formula  symmetry  method  result
C19H11BrN2O3  P-1, No. 2  r²SCAN+rVV10 shifted to the HSE06 gap  refractive index at 589 nm (at 20° from c) 1.65; refractive index at 589 nm (at 48° from b) 1.85; refractive index at 589 nm (at 38° from a) 2.14
NbGd3O4S3  Pna21, No. 33  r²SCAN shifted to the HSE06 gap  refractive index at 589 nm (along a) 2.57; refractive index at 589 nm (along b) 2.53; refractive index at 589 nm (along c) 2.58